Relaxed structures from a DFT study of interstitial Cu at the Te core of the Frank partial of interstitial type in CdTe (F-43m)

They can include metastable forms and reference structures, such as a clean host or a free molecule. Learned potentials proposed many of the starting structures, and made any amorphous part.

The defect in the dipole's cell (Cd312CuTe312, net moment 1 μB), relaxed in r2SCAN:
625
Lattice="24.1519 -24.6526 0.0031 23.9229 24.6526 -0.1369 0 0 18.5481" pbc="T T T"
Cd 41.62 2.281 -0.099
Te 33.549 3.311 -0.068
Cd 28.051 4.227 -0.052
Cd 35.853 5.054 -0.068
Te 19.873 7.136 -0.05
Te 28.058 7.084 -0.087
Cd 22.597 8.01 -0.068
Te 22.676 10.861 -0.091
Cd 17.395 12.173 -0.067
Cd 25.481 -22.233 0.006
Cd 27.939 -18.448 -0.011
Te 27.933 -15.628 -0.021
Cd 30.632 -14.803 -0.003
Te 30.633 -11.98 -0.025
Te 22.635 -11.825 -0.031
Cd 33.397 -11.361 -0.043
Cd 25.309 -10.86 -0.031
Te 33.352 -8.508 -0.035
Te 17.333 -8.364 -0.024
Cd 12.035 -8.115 0.013
Te 25.34 -8.019 -0.034
Cd 36.129 -7.96 -0.018
Cd 19.926 -7.159 -0.029
Cd 28.049 -7.131 -0.031
Te 12.185 -5.281 0.029
Cd 6.756 -5.106 0.003
Te 36.072 -5.082 0.021
Te 19.948 -4.296 -0.032
Te 28.102 -4.278 -0.03
Cd 30.842 -3.442 -0.023
Cd 22.63 -3.313 -0.032
Te 30.86 -0.554 0.006
Te 22.62 -0.455 -0.042
Cd 17.005 0.34 0.006
Cd 33.587 0.344 -0.016
Cd 25.344 0.45 -0.028
Te 3.971 1.44 0.031
Te 17.017 3.334 0.042
Te 25.33 3.304 -0.049
Cd 19.744 4.256 -0.021
Te 9.025 5.227 -0.031
Te 11.854 8.458 0.038
Cd 14.677 8.748 -0.003
Te 14.619 11.618 -0.034
Cd 11.783 5.693 0.45
Cd 37.714 1.99 1.07
Cd 40.479 -1.374 2.016
Te 43.098 -2.343 2.114
Cd 13.331 -0.888 2.118
Cd 45.465 2.4 2.128
Cd 39.951 5.777 2.148
Cd 24.09 23.223 2.135
Te 40.226 -5.808 2.183
Cd 42.976 -5.149 2.167
Cd 7.96 -1.182 2.193
Te 40.316 1.409 2.211
Te 8.197 1.597 2.175
Cd 5.47 2.398 2.248
Cd 32.146 4.274 2.246
Te 37.392 4.524 2.231
Te 23.985 7.079 2.244
Te 32.113 7.178 2.207
Cd 26.688 8.016 2.232
Cd 34.566 8.683 2.154
Te 26.737 10.865 2.209
Te 18.641 11.071 2.249
Te 34.693 11.531 2.172
Cd 21.369 11.861 2.229
Cd 29.403 11.886 2.194
Te 21.401 14.697 2.201
Te 29.453 14.74 2.181
Cd 24.091 15.596 2.189
Cd 32.038 15.945 2.175
Cd 16.078 16.03 2.218
Te 24.083 18.428 2.164
Cd 26.733 19.408 2.161
Te 24.17 -23.261 2.267
Te 21.381 -19.436 2.294
Cd 24.009 -18.423 2.29
Te 16.007 -16.058 2.303
Te 31.936 -15.79 2.306
Te 23.962 -15.596 2.291
Cd 18.602 -14.887 2.29
Cd 26.625 -14.644 2.291
Te 34.684 -12.349 2.302
Te 18.646 -12.051 2.289
Cd 13.293 -11.753 2.308
Te 26.635 -11.813 2.29
Cd 29.345 -10.964 2.296
Cd 21.265 -10.926 2.287
Te 37.421 -9.052 2.296
Te 13.438 -8.911 2.32
Te 21.308 -8.077 2.282
Te 29.364 -8.124 2.291
Cd 15.938 -7.499 2.282
Cd 32.113 -7.377 2.282
Cd 23.982 -7.089 2.285
Te 8.204 -5.876 2.297
Cd 10.754 -4.579 2.341
Te 15.988 -4.634 2.256
Te 32.137 -4.508 2.296
Te 24.025 -4.238 2.279
Cd 18.561 -3.382 2.293
Cd 26.736 -3.33 2.289
Te 2.8 -2.412 2.288
Te 34.887 -0.891 2.346
Te 18.526 -0.497 2.285
Te 26.757 -0.474 2.287
Cd 29.483 0.425 2.321
Cd 21.229 0.477 2.274
Te 21.201 3.337 2.275
Te 29.45 3.291 2.267
Cd 23.935 4.228 2.27
Cd 15.607 4.577 2.286
Te 5.064 5.203 2.296
Cd 7.73 6.044 2.338
Te 15.839 7.495 2.296
Cd 18.589 8.212 2.269
Cd 10.541 9.483 2.344
Cd 13.34 12.736 2.285
Cd 34.919 -3.83 2.357
Te 12.856 3.987 2.363
Te 10.727 -1.759 2.728
Cd 37.065 0.026 3.993
Te 39.036 -2.049 4.345
Cd 44.368 -1.415 4.442
Cd 25.466 -22.234 4.533
Cd 38.902 -4.836 4.503
Te 6.738 -2.272 4.509
Te 3.955 1.434 4.462
Te 44.254 1.393 4.453
Te 41.374 5.083 4.477
Cd 11.905 5.528 4.512
Te 35.964 7.917 4.473
Cd 30.736 8.101 4.527
Cd 38.49 9.279 4.487
Te 22.695 10.875 4.544
Te 30.77 10.974 4.514
Cd 25.387 11.799 4.528
Cd 33.302 12.312 4.496
Te 25.42 14.641 4.507
Te 17.369 15.008 4.538
Cd 28.082 15.63 4.496
Cd 20.114 15.709 4.518
Te 20.113 18.527 4.487
Te 28.071 18.467 4.475
Cd 22.795 19.416 4.485
Te 22.842 22.243 4.46
Te 25.293 -19.409 4.604
Cd 20.062 -18.513 4.613
Cd 27.936 -18.448 4.609
Te 19.996 -15.699 4.612
Te 27.929 -15.627 4.604
Cd 30.632 -14.812 4.616
Cd 22.631 -14.654 4.608
Te 14.694 -12.53 4.622
Te 30.632 -11.985 4.614
Te 22.63 -11.82 4.609
Cd 33.385 -11.322 4.623
Cd 17.245 -11.23 4.603
Cd 25.305 -10.856 4.609
Te 9.507 -9.499 4.633
Te 33.351 -8.48 4.612
Te 17.34 -8.378 4.584
Cd 12.047 -8.17 4.649
Te 25.34 -8.015 4.607
Cd 36.133 -7.952 4.621
Cd 19.935 -7.177 4.603
Cd 28.049 -7.125 4.609
Cd 6.756 -5.097 4.58
Te 19.975 -4.313 4.589
Te 28.102 -4.273 4.611
Cd 14.644 -3.849 4.622
Cd 30.844 -3.444 4.617
Cd 22.652 -3.312 4.597
Cd 4.066 -1.381 4.593
Te 14.641 -0.937 4.582
Te 30.859 -0.555 4.648
Te 22.649 -0.455 4.582
Cd 33.585 0.346 4.628
Cd 17.185 0.507 4.603
Cd 25.368 0.454 4.604
Cd 41.603 2.282 4.561
Te 25.341 3.308 4.587
Te 33.548 3.312 4.57
Te 17.055 3.421 4.573
Cd 28.06 4.229 4.585
Cd 19.797 4.289 4.583
Te 9.084 5.086 4.607
Cd 35.85 5.059 4.57
Te 28.061 7.085 4.552
Te 19.908 7.165 4.581
Cd 22.63 8.024 4.564
Te 11.847 8.364 4.601
Cd 14.655 8.752 4.598
Te 14.61 11.621 4.602
Cd 17.387 12.177 4.56
Te 12.165 -5.328 4.682
Te 36.077 -5.073 4.662
Cd 9.136 2.268 4.781
Cu 10.692 -1.781 5.183
Cd 37.702 1.995 5.67
Cd 40.472 -1.374 6.663
Cd 12.851 -0.409 6.712
Te 11.323 1.935 6.696
Cd 45.52 2.392 6.75
Te 40.22 -5.81 6.822
Cd 42.97 -5.148 6.81
Te 43.091 -2.342 6.761
Cd 39.941 5.78 6.79
Te 32.112 7.175 6.848
Cd 34.567 8.675 6.799
Te 34.691 11.521 6.817
Cd 29.398 11.873 6.833
Te 21.417 14.723 6.838
Te 29.431 14.724 6.82
Cd 24.109 15.611 6.827
Cd 32.009 15.926 6.806
Te 24.102 18.44 6.801
Cd 26.756 19.418 6.795
Cd 24.116 23.245 6.766
Te 24.237 -23.237 6.875
Te 21.378 -19.444 6.928
Te 29.211 -19.415 6.927
Cd 23.999 -18.424 6.917
Te 16 -16.054 6.949
Te 31.926 -15.82 6.926
Te 23.962 -15.597 6.925
Cd 18.595 -14.883 6.929
Cd 26.627 -14.649 6.922
Te 34.683 -12.398 6.923
Te 18.638 -12.046 6.927
Cd 13.298 -11.784 6.947
Te 26.634 -11.816 6.926
Cd 29.341 -10.96 6.927
Cd 21.259 -10.926 6.929
Te 37.416 -9.061 6.934
Te 21.303 -8.076 6.926
Te 29.366 -8.12 6.929
Cd 15.966 -7.579 6.917
Cd 32.115 -7.37 6.938
Cd 23.978 -7.085 6.924
Te 8.108 -5.903 6.929
Te 16.069 -4.715 6.893
Te 32.143 -4.501 6.939
Te 24.021 -4.234 6.922
Cd 18.61 -3.387 6.909
Cd 26.734 -3.327 6.93
Te 2.829 -2.4 6.91
Cd 7.917 -1.33 6.865
Te 18.598 -0.498 6.88
Te 26.75 -0.471 6.934
Cd 21.29 0.487 6.906
Te 7.511 1.425 6.916
Te 40.287 1.407 6.86
Cd 4.902 2.432 6.9
Te 21.214 3.346 6.9
Te 29.449 3.291 6.909
Cd 23.947 4.234 6.905
Cd 32.146 4.272 6.887
Te 37.387 4.515 6.867
Te 13.117 4.571 6.905
Cd 15.947 4.663 6.912
Cd 7.775 6.012 6.905
Te 23.987 7.084 6.889
Te 15.919 7.585 6.913
Cd 26.691 8.014 6.872
Cd 18.666 8.283 6.897
Cd 10.539 9.417 6.898
Te 26.731 10.862 6.851
Te 18.674 11.128 6.882
Cd 21.406 11.892 6.863
Cd 13.331 12.728 6.923
Cd 16.072 16.026 6.856
Te 13.447 -8.944 6.962
Cd 10.679 -4.713 6.991
Cd 34.925 -3.817 6.997
Te 34.907 -0.876 6.986
Cd 29.477 0.425 6.961
Te 10.578 -1.959 7.612
Cd 37.063 0.038 8.674
Te 14.69 -0.997 8.875
Cd 9.374 2.26 8.916
Te 39.028 -2.055 8.989
Cd 38.9 -4.843 9.146
Cd 44.385 -1.413 9.079
Te 44.283 1.396 9.074
Te 41.379 5.083 9.11
Cd 11.799 5.741 9.077
Te 35.967 7.909 9.117
Cd 38.488 9.284 9.137
Cd 33.296 12.316 9.136
Cd 28.073 15.622 9.143
Te 20.123 18.533 9.124
Te 28.052 18.457 9.126
Cd 22.805 19.423 9.119
Te 22.864 22.251 9.089
Te 25.274 -19.402 9.241
Cd 20.065 -18.511 9.249
Cd 27.917 -18.44 9.233
Te 19.996 -15.697 9.248
Te 27.925 -15.621 9.244
Cd 30.629 -14.806 9.226
Cd 22.632 -14.658 9.244
Te 30.633 -11.984 9.243
Te 22.63 -11.823 9.247
Cd 25.303 -10.857 9.244
Te 33.353 -8.517 9.249
Te 17.344 -8.39 9.247
Te 25.337 -8.016 9.244
Cd 19.932 -7.168 9.246
Cd 28.045 -7.126 9.246
Te 19.966 -4.302 9.242
Te 28.1 -4.274 9.249
Cd 14.64 -3.881 9.182
Cd 22.647 -3.31 9.242
Te 6.697 -2.307 9.236
Te 22.633 -0.451 9.247
Cd 17.196 0.425 9.182
Cd 41.631 2.283 9.175
Te 25.331 3.308 9.233
Te 33.547 3.31 9.211
Te 17.106 3.371 9.219
Cd 28.053 4.227 9.226
Cd 19.845 4.283 9.231
Cd 35.856 5.048 9.213
Te 9.084 5.059 9.213
Te 28.058 7.084 9.194
Te 19.9 7.159 9.223
Cd 22.626 8.022 9.211
Cd 30.733 8.099 9.168
Cd 14.692 8.762 9.218
Te 22.687 10.872 9.187
Te 30.767 10.973 9.154
Te 14.63 11.632 9.24
Cd 25.381 11.793 9.172
Cd 17.406 12.19 9.202
Te 25.412 14.634 9.15
Te 17.376 15.018 9.178
Cd 20.122 15.716 9.158
Cd 25.345 -22.227 9.259
Te 14.686 -12.524 9.281
Cd 33.4 -11.372 9.256
Cd 17.245 -11.242 9.254
Te 9.495 -9.497 9.264
Cd 12.053 -8.216 9.296
Cd 36.128 -7.961 9.259
Te 12.188 -5.381 9.297
Cd 6.738 -5.119 9.274
Te 36.074 -5.082 9.298
Cd 30.842 -3.442 9.256
Cd 4.039 -1.412 9.258
Te 30.856 -0.554 9.286
Cd 33.582 0.344 9.261
Cd 25.357 0.455 9.254
Te 3.807 1.4 9.254
Te 11.859 8.513 9.261
Cd 37.729 1.983 10.367
Te 11.9 2.015 11.069
Cd 40.48 -1.374 11.294
Cd 13.485 -0.443 11.29
Te 7.876 1.511 11.32
Cd 42.974 -5.151 11.447
Te 43.099 -2.344 11.393
Cd 45.452 2.398 11.422
Cd 39.956 5.775 11.431
Cd 34.564 8.684 11.434
Te 24.086 18.428 11.444
Cd 24.106 23.224 11.424
Te 31.928 -15.793 11.543
Te 40.224 -5.816 11.461
Te 16.018 -4.685 11.519
Cd 8.006 -1.269 11.502
Te 40.339 1.411 11.491
Cd 5.212 2.4 11.47
Te 29.446 3.291 11.548
Cd 32.143 4.273 11.524
Te 13.042 4.528 11.45
Te 37.397 4.523 11.512
Cd 15.969 4.572 11.547
Te 5.059 5.218 11.531
Cd 7.739 6.055 11.494
Te 23.981 7.077 11.532
Te 32.112 7.177 11.488
Cd 26.686 8.015 11.513
Cd 18.598 8.214 11.538
Te 26.737 10.865 11.491
Te 18.633 11.067 11.523
Te 34.689 11.532 11.457
Cd 21.366 11.857 11.504
Cd 29.402 11.89 11.473
Te 21.397 14.694 11.479
Te 29.454 14.744 11.458
Cd 24.088 15.596 11.468
Cd 16.07 16.021 11.497
Cd 32.037 15.964 11.451
Cd 26.739 19.405 11.451
Te 24.157 -23.26 11.579
Te 21.375 -19.437 11.57
Cd 24.001 -18.423 11.565
Te 16.009 -16.059 11.588
Te 23.959 -15.596 11.566
Cd 18.603 -14.887 11.573
Cd 26.622 -14.644 11.561
Te 34.687 -12.418 11.587
Te 18.644 -12.05 11.575
Cd 13.29 -11.758 11.605
Te 26.632 -11.814 11.563
Cd 29.341 -10.965 11.561
Cd 21.263 -10.924 11.567
Te 37.415 -9.07 11.572
Te 13.431 -8.916 11.639
Te 21.303 -8.075 11.566
Te 29.362 -8.125 11.563
Cd 15.947 -7.545 11.555
Cd 32.113 -7.386 11.565
Cd 23.978 -7.087 11.564
Te 8.204 -5.856 11.569
Cd 10.772 -4.579 11.597
Te 32.134 -4.516 11.573
Te 24.02 -4.236 11.563
Cd 34.915 -3.837 11.633
Cd 18.568 -3.386 11.555
Cd 26.732 -3.329 11.568
Te 2.818 -2.413 11.59
Te 34.878 -0.898 11.622
Te 18.503 -0.496 11.552
Te 26.749 -0.473 11.575
Cd 29.476 0.425 11.6
Cd 21.215 0.47 11.556
Te 21.192 3.334 11.571
Cd 23.931 4.225 11.555
Te 15.827 7.487 11.557
Cd 10.548 9.397 11.636
Cd 13.331 12.718 11.559
Te 10.828 -1.73 11.669
Cd 37.055 0.022 13.263
Te 39.027 -2.053 13.616
Cd 44.372 -1.417 13.72
Te 22.845 22.237 13.741
Cd 38.897 -4.841 13.776
Cd 14.644 -3.836 13.842
Te 6.798 -2.262 13.85
Te 14.546 -0.992 13.816
Te 3.952 1.432 13.812
Te 44.269 1.391 13.757
Cd 8.858 2.273 13.821
Cd 41.617 2.278 13.848
Te 33.549 3.312 13.845
Cd 35.851 5.062 13.847
Te 41.384 5.079 13.757
Te 28.057 7.084 13.831
Te 35.965 7.919 13.751
Cd 22.599 8.01 13.845
Cd 30.731 8.106 13.805
Cd 38.491 9.283 13.77
Te 22.679 10.861 13.822
Te 30.77 10.981 13.791
Cd 25.374 11.793 13.806
Cd 17.361 12.142 13.842
Cd 33.298 12.335 13.775
Te 25.42 14.636 13.783
Te 17.354 14.976 13.815
Cd 28.082 15.632 13.777
Cd 20.098 15.692 13.796
Te 20.11 18.512 13.764
Te 28.091 18.471 13.758
Cd 22.792 19.408 13.766
Cd 25.463 -22.243 13.85
Te 25.298 -19.415 13.871
Cd 20.07 -18.513 13.898
Cd 27.942 -18.452 13.859
Te 20.001 -15.699 13.893
Te 27.925 -15.631 13.873
Cd 30.623 -14.808 13.857
Cd 22.636 -14.656 13.889
Te 14.697 -12.526 13.915
Te 30.634 -11.984 13.876
Te 22.631 -11.822 13.887
Cd 33.398 -11.358 13.901
Cd 17.246 -11.22 13.889
Cd 25.305 -10.859 13.885
Te 9.503 -9.473 13.911
Te 33.352 -8.509 13.886
Te 17.332 -8.368 13.883
Cd 12.016 -8.084 13.937
Te 25.338 -8.018 13.883
Cd 36.129 -7.963 13.895
Cd 19.925 -7.165 13.882
Cd 28.047 -7.13 13.884
Cd 6.778 -5.087 13.88
Te 36.073 -5.084 13.935
Te 19.954 -4.301 13.874
Te 28.099 -4.278 13.887
Cd 30.84 -3.446 13.89
Cd 22.635 -3.311 13.877
Cd 4.119 -1.384 13.88
Te 30.854 -0.557 13.923
Te 22.614 -0.454 13.877
Cd 33.579 0.345 13.901
Cd 17.087 0.384 13.896
Cd 25.34 0.45 13.887
Te 25.326 3.304 13.875
Te 17.015 3.35 13.914
Cd 28.048 4.227 13.864
Cd 19.773 4.26 13.89
Te 8.912 5.102 13.864
Te 19.869 7.138 13.861
Te 11.827 8.222 13.904
Cd 14.62 8.701 13.89
Te 14.584 11.567 13.875
Te 12.119 -5.241 13.982
Cd 11.704 5.34 13.955
Te 11.663 1.878 14.091
Cd 11.542 -0.98 14.278
Cd 37.7 1.995 14.932
Cd 40.466 -1.378 15.933
Te 43.083 -2.352 16.03
Cd 24.127 23.242 16.04
Te 40.214 -5.822 16.094
Cd 42.963 -5.158 16.082
Te 40.28 1.403 16.133
Cd 45.552 2.39 16.051
Te 37.391 4.513 16.14
Cd 39.945 5.776 16.065
Te 32.114 7.179 16.121
Cd 26.677 8.013 16.146
Cd 34.565 8.688 16.07
Te 26.731 10.863 16.124
Te 34.695 11.536 16.087
Cd 21.363 11.855 16.139
Cd 29.397 11.889 16.108
Te 21.401 14.692 16.111
Te 29.452 14.743 16.095
Cd 24.094 15.595 16.1
Cd 16.065 16.014 16.13
Cd 32.027 15.979 16.09
Te 24.108 18.428 16.076
Cd 26.762 19.418 16.074
Te 24.272 -23.239 16.205
Te 21.399 -19.446 16.205
Te 29.192 -19.409 16.201
Cd 24.025 -18.431 16.196
Te 16.008 -16.058 16.223
Te 31.916 -15.741 16.198
Te 23.973 -15.604 16.201
Cd 18.598 -14.877 16.207
Cd 26.638 -14.656 16.202
Te 34.691 -12.448 16.201
Te 18.64 -12.04 16.21
Te 26.637 -11.824 16.2
Cd 13.289 -11.736 16.221
Cd 29.345 -10.972 16.199
Cd 21.261 -10.92 16.204
Te 37.41 -9.077 16.207
Te 13.425 -8.894 16.236
Te 21.3 -8.071 16.201
Te 29.367 -8.129 16.199
Cd 15.946 -7.527 16.205
Cd 32.113 -7.373 16.2
Cd 23.976 -7.085 16.199
Te 8.171 -5.841 16.221
Te 16.017 -4.672 16.178
Te 32.141 -4.505 16.208
Te 24.013 -4.235 16.198
Cd 18.566 -3.377 16.191
Cd 26.727 -3.331 16.204
Te 2.844 -2.396 16.187
Cd 8.061 -1.381 16.205
Te 18.502 -0.497 16.214
Te 26.744 -0.476 16.205
Cd 29.471 0.423 16.234
Cd 21.204 0.467 16.192
Te 7.67 1.419 16.184
Cd 5.058 2.432 16.192
Te 21.172 3.331 16.207
Te 29.448 3.289 16.181
Cd 23.911 4.222 16.188
Cd 32.145 4.274 16.158
Cd 7.709 6.119 16.192
Te 23.97 7.074 16.162
Te 15.819 7.478 16.209
Cd 18.585 8.207 16.184
Cd 10.558 9.352 16.201
Te 18.63 11.062 16.159
Cd 13.328 12.712 16.199
Cd 10.683 -4.462 16.313
Cd 34.922 -3.823 16.268
Te 34.904 -0.882 16.253
Cd 15.872 4.545 16.284
Te 12.951 4.625 16.508
Te 10.759 -1.685 16.797
Te 11.995 2.061 17.036
Cd 37.064 0.035 17.931
Te 14.473 -0.876 18.205
Cd 9.329 2.476 18.176
Te 39.025 -2.057 18.26
Cd 44.379 -1.417 18.343
Te 44.271 1.391 18.347
Cd 38.897 -4.844 18.415
Te 41.386 5.081 18.383
Te 35.968 7.915 18.383
Cd 30.732 8.104 18.438
Cd 38.487 9.293 18.401
Te 30.771 10.98 18.424
Cd 25.371 11.789 18.442
Cd 33.299 12.33 18.404
Te 25.413 14.632 18.42
Te 17.371 15.003 18.449
Cd 28.075 15.624 18.411
Cd 20.116 15.705 18.429
Te 20.118 18.523 18.394
Te 28.07 18.462 18.399
Cd 22.8 19.414 18.386
Te 22.855 22.242 18.35
Te 25.296 -19.409 18.524
Cd 20.075 -18.514 18.519
Te 20.002 -15.7 18.52
Cd 22.638 -14.659 18.517
Te 14.689 -12.515 18.535
Cd 17.241 -11.217 18.528
Te 9.509 -9.48 18.536
Cd 14.636 -3.707 18.462
Te 6.699 -2.286 18.516
Cd 4.039 -1.378 18.527
